rev-vdW-DF2 run on adsorbed CH3 on Me-amd-precovered (3.1 nm⁻²) Ru(0001), 1.59 nm² cell, Me-amd: N,N'-dimethylacetamidinate finished: d(C_ads–Ru_surf), shortest = 2.25 Å, longest C-H bond length in the adsorbate = 1.13 Å